Calculated properties

## clean 2×1-reconstructed Si(001) surface with one P impurity just beneath the reaction site, reaction PH3(g) → PH2* + H* (dissociative adsorption) at the two atoms of one dimer (bare Si and bare Si), 2.36 nm² slab cell
transition-state theory on rev-vdW-DF2//r2SCAN+rVV10 results
remark: r2SCAN+rVV10 missed its lab check on barriers; the adsorbed state is at another site
log10 of the rate constant of crossing the barrier in s⁻¹ (from the adsorbed state, 400 °C): 7.4
log10 of the rate constant of crossing the barrier in s⁻¹ (from the adsorbed state, 600 °C): 8.4
log10 of the rate constant of crossing the barrier in s⁻¹ (from the adsorbed state, 800 °C): 9.1
log10 of the rate constant of crossing the barrier in s⁻¹ (from the adsorbed state, 1000 °C): 9.6

## hydroxylated (1̄11) surface of monoclinic HfO₂, bearing 2.3 terminal and 2.3 bridging OH groups per square nanometre, reaction O-H* + (O)2Hf(NEtMe)2* → (O)3Hf(NEtMe)* + HNEtMe (later ligand exchange; following O-H* + Hf(NEtMe)4 → O-Hf(NEtMe)3* + HNEtMe and then O-H* + O-Hf(NEtMe)3* → (O)2Hf(NEtMe)2* + HNEtMe; the grafted Hf is bonded to three O of the surface), 1.31 nm² slab cell
transition-state theory on ωB97M-V//r2SCAN+rVV10 results
remark: r2SCAN+rVV10 missed its lab check on barriers; a lower path may exist; the products lie above the transition state
log10 of the rate constant of crossing the barrier in s⁻¹ (100 °C): -4.1
log10 of the rate constant of crossing the barrier in s⁻¹ (200 °C): -0.6
log10 of the rate constant of crossing the barrier in s⁻¹ (300 °C): 1.7
log10 of the rate constant of crossing the barrier in s⁻¹ (400 °C): 3.4

## amorphous SiO₂ with 4.1 OH/nm², reaction O-H* + (O)2SiHCl* → (O)3SiH* + HCl (later ligand exchange; following O-H* + SiHCl3 → O-SiHCl2* + HCl and then O-H* + O-SiHCl2* → (O)2SiHCl* + HCl; the grafted Si is bonded to two O of the surface), 1.45 nm² slab cell
transition-state theory on RPBE//r2SCAN+rVV10 results
remark: r2SCAN+rVV10 missed its lab check on barriers; may be largely strain; one patch of a glass that a learned potential made
log10 of the rate constant of crossing the barrier in s⁻¹ (100 °C): -17.6
log10 of the rate constant of crossing the barrier in s⁻¹ (200 °C): -11.3
log10 of the rate constant of crossing the barrier in s⁻¹ (300 °C): -7.1
log10 of the rate constant of crossing the barrier in s⁻¹ (400 °C): -4.2

## otherwise H-covered Si(001)-2×1, reaction SiCl3* + H* → SiCl2* + HCl(g) (elimination from an adsorbed fragment; the group's Cl leaves with the other site's H) at neighbouring atoms of two dimers in one row (Si-SiCl3 and Si-H), 2.36 nm² cell
transition-state theory on rev-vdW-DF2//r2SCAN+rVV10 results
remark: not checked against measurements; a lower path may exist; the products lie above the transition state
log10 of the rate constant of crossing the barrier in s⁻¹ (400 °C): -7.8
log10 of the rate constant of crossing the barrier in s⁻¹ (600 °C): -2.6
log10 of the rate constant of crossing the barrier in s⁻¹ (800 °C): 0.6
log10 of the rate constant of crossing the barrier in s⁻¹ (1000 °C): 2.8

## otherwise clean Si(001)-2×1 with rebonded SB steps, reaction H* + H* → H2(g) (recombinative desorption) at the two atoms of the upper terrace's last dimer (Si-H and Ge-H), 4.73 nm² cell
transition-state theory on RPBE//r2SCAN+rVV10 results
remark: r2SCAN+rVV10 missed its lab check on barriers; the steps were kept buckled, though a level form with spins is lower in some methods
log10 of the rate constant of crossing the barrier in s⁻¹ (400 °C): -0.6
log10 of the rate constant of crossing the barrier in s⁻¹ (600 °C): 2.6
log10 of the rate constant of crossing the barrier in s⁻¹ (800 °C): 4.7
log10 of the rate constant of crossing the barrier in s⁻¹ (1000 °C): 6.1

## Ir(111) with 3.9 Cl per nm² on its terrace, etch step *IrCl3 + *Cl → IrCl4(g) (the Ir is an adatom, and takes Cl from the terrace), 1.02 nm² cell
transition-state theory on r2SCAN+rVV10 results
remark: not checked against measurements; the products lie above the transition state
log10 of the rate constant of crossing the barrier in s⁻¹ (25 °C): 5.2
log10 of the rate constant of crossing the barrier in s⁻¹ (250 °C): 8.3
log10 of the rate constant of crossing the barrier in s⁻¹ (600 °C): 10.0

## clean GaAs(110), etch step Cl2(g) → Cl (on 1 As) + Cl (on 1 Ga) (Cl2 breaking its Cl-Cl bond), lateral cell area of 1.35 nm²
transition-state theory on HSE06-D3(BJ)//r2SCAN+rVV10 results
remark: not checked against measurements; a barrierless path may exist
log10 of the rate constant of crossing the barrier in s⁻¹ (from the start of the path, 25 °C): 11.0
log10 of the rate constant of crossing the barrier in s⁻¹ (from the start of the path, 250 °C): 11.6
log10 of the rate constant of crossing the barrier in s⁻¹ (from the start of the path, 600 °C): 11.9

## 2×1-reconstructed Ge(001), otherwise H-terminated, reaction Ga(CH3)2* + H* → GaCH3* + CH4(g) (elimination from an adsorbed fragment; the group's CH3 leaves with the other site's H) at neighbouring atoms of two dimers in one row (Ge-Ga(CH3)2 and Ge-H), 2.56 nm² slab cell
transition-state theory on r2SCAN+rVV10 results
remark: not checked against measurements
log10 of the rate constant of crossing the barrier in s⁻¹ (300 °C): -0.9
log10 of the rate constant of crossing the barrier in s⁻¹ (400 °C): 1.2
log10 of the rate constant of crossing the barrier in s⁻¹ (500 °C): 2.7